Q: What does HSE06 ΔSCF on r²SCAN geometries give for a Zn atom (neighbours O at 1.90, 2.05, 2.24 and 2.30 Å; H at 1.66 Å; nearest metal In at 3.07 Å; 1.66 Å from the defect) at interstitial H (charge -1; as H on metal; nearest metals Zn at 1.7 Å, In at 1.9 Å, Zn at 3.0 Å, Ga at 3.3 Å and Ga at 3.5 Å) in a-InGaZnO4 (low density, 5.53 g/cc) (remark: not checked against measurements; a learned potential made the glass; usually not the lowest form at this charge; without the cell's charged background, about 0.2 eV higher per unit of positive charge)?
A: The Zn 2p core-level shift (CLS) from the mean Zn binding energy in the pristine film is 0.04 eV.

Task: estimate the HSE06 ΔSCF on r²SCAN geometries result for a Zn atom (neighbours O at 1.95, 1.97, 1.98 and 1.99 Å; nearest metal Zn at 2.85 Å) in amorphous indium gallium zinc oxide with an atomic ratio of In:Ga:Zn = 1:1:4 (quenched, defect-free, sample ID 1) (remark: not checked against measurements; a learned potential made the glass).
Answer: Zn 2p core-level shift (CLS) from the mean Zn binding energy in the pristine film -0.20 eV

Q: What does HSE06 ΔSCF on r²SCAN geometries give for a Zn atom (neighbours O at 1.97, 2.03 and 2.30 Å; H at 1.56 Å; nearest metal Zn at 2.70 Å; 1.56 Å from the defect) at interstitial H (charge -1; as H on metal; nearest metals Zn at 1.6 Å, Zn at 2.7 Å, Zn at 2.8 Å, Zn at 3.0 Å and Zn at 3.2 Å) in amorphous Ga-Zn oxide (Ga:Zn = 1:5) (remark: not checked against measurements; a learned potential made the glass; usually not the lowest form at this charge; includes a lasting rearrangement of the glass; without the cell's charged background, about 0.2 eV higher per unit of positive charge)?
A: The Zn 2p core-level shift (CLS) from the mean Zn binding energy in the pristine film is 0.30 eV.

Q: What does HSE06 ΔSCF on r²SCAN geometries give for a Zn atom (neighbours O at 1.93, 1.98, 1.99 and 2.02 Å; nearest metal Zn at 3.08 Å) in amorphous In-Ga-Zn oxide (In:Ga:Zn = 4:2:3) (defect-free, quenched sample 3) (remark: not checked against measurements; a learned potential made the glass)?
A: The Zn 2p core-level shift (CLS) from the mean Zn binding energy in the pristine film is -0.35 eV.

Task: estimate the LAK ΔSCF on r²SCAN geometries result for a Zn atom (neighbours O at 1.95, 2.00, 2.01 and 2.05 Å; nearest metal In at 3.00 Å) in amorphous In-Zn mixed oxide with a molar In-to-Zn ratio of 1:1 (quenched, defect-free, sample ID 2) (remark: not checked against measurements; a learned potential made the glass).
Answer: Zn 2p core-level shift (CLS) from the mean Zn binding energy in the pristine film 0.33 eV

Task: estimate the PBEsol ΔSCF on HSE06 geometries result for a Zn atom (bonded to 4 O at 1.93 to 2.09 Å; 2.1 Å from the defect's centre; 6.8 Å into the amorphous InGaZnO4 from the interface) at an O vacancy (charge +2; 6.4 Å into the amorphous InGaZnO4 from the interface) in a stack of bilayer of a-Al2O3 on top of a-InGaZnO4 (remark: atoms' shifts narrowly missed their lab check; one small model of the interface; includes a wider rearrangement of the stack; atoms move off their sites; the defect has rebonded away from its first site).
Answer: Zn 2p binding energy shift relative to the average inside the defect-free amorphous InGaZnO4 0.37 eV, Zn 2p ΔBE (initial-state part, ref. mean BE inside a-InGaZnO4 without the defect) 0.41 eV and core-hole relaxation contribution to the Zn 2p chemical shift vs. the defect-free a-InGaZnO4 interior average -0.04 eV

Q: What does r²SCAN ΔSCF give for a Zn atom (with a share of the trapped electrons; neighbours O at 1.95, 1.98 and 2.10 Å; nearest metal Zn at 2.51 Å; 1.63 Å from the defect) at an O vacancy (charge 0; the missing O was bonded to 2 In and 2 Zn; nearest metals Zn at 1.6 Å, In at 2.0 Å, Zn at 2.2 Å, In at 2.6 Å and Zn at 2.7 Å) in amorphous In-Zn mixed oxide with a molar In-to-Zn ratio of 1:3 (remark: not checked against measurements; a learned potential made the glass; it may ionize in a larger cell)?
A: The Zn 2p core-level shift (CLS) from the mean Zn binding energy in the pristine film is -0.17 eV.

Q: What does HSE06 ΔSCF on r²SCAN geometries give for a Zn atom (neighbours O at 1.87, 1.91 and 1.99 Å; H at 1.74 Å; nearest metal Ga at 2.98 Å; 1.74 Å from the defect) at an O vacancy holding two H (charge +2; as one H on metal and a hydroxyl; the missing O was bonded to 2 In and 2 Zn; nearest metals Zn at 1.8 Å, In at 2.1 Å, In at 2.4 Å, Zn at 3.0 Å and Ga at 3.4 Å) in amorphous indium gallium zinc oxide with an atomic ratio of In:Ga:Zn = 1:1:2 (remark: not checked against measurements; a learned potential made the glass; without the cell's charged background, about 0.2 eV higher per unit of positive charge)?
A: The Zn 2p core-level shift (CLS) from the mean Zn binding energy in the pristine film is 0.02 eV.